DFT results

When Ag2In2Te3S (space group C2) is calculated with r2SCAN+rVV10, the ΔEf is -0.4 eV/atom.